First-principles data

[r²SCAN] Ca5GeP2 [P21/c]: formation enthalpy = -1.07 eV atom⁻¹
[r²SCAN] Ga3Cu5Cr2 [P21/m]: formation enthalpy = -0.07 eV atom⁻¹
[r²SCAN+U] ScFeZn2O5 [P3m1]: formation enthalpy = -2.31 eV atom⁻¹
[r²SCAN] Li2PtH6 [Fm-3m]: formation enthalpy = -0.42 eV atom⁻¹
[r²SCAN+U] TaTiO3 [Pmmn]: formation enthalpy = -2.87 eV atom⁻¹
[r²SCAN+rVV10] Sn2MgSb2 [P-3m1], spin-paired calculation: formation enthalpy = -0.14 eV atom⁻¹
[r²SCAN+rVV10] CuAs3 [I-42d]: formation enthalpy = 0.05 eV atom⁻¹
[r²SCAN] CdRu3W3 [Cm]: formation enthalpy = 0.04 eV atom⁻¹
[r²SCAN] Pd6FeTm [P4/mmm]: formation enthalpy = -0.54 eV atom⁻¹
[r²SCAN] Al6Ru16Mn6V2LiSi [Fm-3m]: formation enthalpy = -0.48 eV atom⁻¹
[r²SCAN] ErEuCe3N5 [P-1]: formation enthalpy = -1.69 eV atom⁻¹
[r²SCAN+rVV10] Fe4S3 [P21/m]: formation enthalpy = -0.35 eV atom⁻¹
[r²SCAN] Ir5Os12B17 [P-6m2]: formation enthalpy = -0.23 eV atom⁻¹
[r²SCAN] Au2RuO6 [I4/mmm]: formation enthalpy = -0.37 eV atom⁻¹
[GGA-PBEsol] Be19B2C9 [P63mc]: formation enthalpy = -0.21 eV atom⁻¹
[r²SCAN] Ba4HfIr2O12 [R-3m]: formation enthalpy = -2.38 eV atom⁻¹
[GGA-PBEsol] Bi15Mn7Ca38N15 [P4/mmm]: formation enthalpy = -0.93 eV atom⁻¹
[r²SCAN+rVV10] AgAuO·H2O [P1], spin-paired calculation: formation enthalpy = -0.58 eV atom⁻¹
[r²SCAN] CdY2S4 [I-4m2]: formation enthalpy = -1.90 eV atom⁻¹
[r²SCAN+U+rVV10] FeI2 (iron(II) iodide) [C2/m]: formation enthalpy = -0.43 eV atom⁻¹ [experimental value: FeI2 (P-3m1): formation enthalpy = -105 kJ/mol (298 K)]
[r²SCAN] Li3GeS2 [P2/m]: formation enthalpy = -1.17 eV atom⁻¹
[HSE] Sn3Hf4Ni5Ac4Sb2F10 [P3m1]: formation enthalpy = -2.48 eV atom⁻¹
[r²SCAN+rVV10] FeMn2Br6 [Pnnm]: formation enthalpy = -1.01 eV atom⁻¹
[r²SCAN] ReHfPb2O6 [C2/m]: formation enthalpy = -2.07 eV atom⁻¹